Computed values

The reaction O-H* + SiMe2(nOct)(NMe2) → O-SiMe2(nOct)* + HNMe2 (SiMe2(nOct)(NMe2) = (dimethylamino)dimethyl(octyl)silane) on amorphous HfO2 with 6.7 OH per 100 Å² of surface (2.39 nm² cell, gas at 10 Pa) was studied in transition-state theory on optB88-vdW//r²SCAN+rVV10 (remark: r2SCAN+rVV10 missed its lab check on sticking probabilities; a lower path may exist; one patch of a glass that a learned potential made), where its log10 of the reverse rate constant in s⁻¹ (250 °C) equals -4.8 and its log10 of the reaction probability per collision (250 °C) equals -6.7. The reaction Hf(MeCp)2Me2 → C14H19Hf* + H* (by C-H scission; Hf(MeCp)2Me2 = dimethylbis(methylcyclopentadienyl)hafnium) at a full inhibitor layer of acetic acid (bound by AcOH → C2H3O2* + ½ H2; 7.4 per nm²), less one molecule per cell, on bare W(110) surface (1.48 nm² cell, gas at 10 Pa) was studied in transition-state theory on r²SCAN+rVV10 (remark: not checked against measurements; a product has no bond to the surface, and might desorb; with estimated vibrations), where its log10 of the reverse rate constant in s⁻¹ (250 °C) equals -1.1. The reaction RuO4 → RuO3* + O* at a full inhibitor layer of diethyl sulfide (bound by Et2S → C2H5S* + C2H5*; 2.2 per nm²) on bare TiN(100) surface (1.78 nm² cell, gas at 10 Pa) was studied in transition-state theory on r²SCAN+rVV10 (remark: not checked against measurements; an unconfirmed saddle; other bonds change too; with estimated vibrations), where its log10 of the reverse rate constant in s⁻¹ (250 °C) equals 5.2 and its log10 of the reaction probability per collision (250 °C) equals 0.0. The reaction C6H17N2Si* → CH2* + C5H15N2Si* at a full inhibitor layer of bis(dimethylamino)dimethylsilane (bound by SiMe2(NMe2)2 → SiC6H17N2* + ½ H2; 1.9 per nm²) on bare Ru(0001) surface (1.57 nm² cell) was studied in transition-state theory on optB88-vdW//r²SCAN+rVV10 (remark: r2SCAN+rVV10 missed its lab check on layers' densities and losses; the products may lie far above their lowest places; with estimated vibrations), where its log10 of the reverse rate constant in s⁻¹ (250 °C) equals 7.1.